Computed values

Q: What does r2SCAN+rVV10 give for a film of SrNbO3(010) [Pnma] on TaN(10-10) [P-6m2]?
A: The work of separation is 2.55 J/m², the shortest distance across is 2.12 Å and the contact potential is -3.35 eV.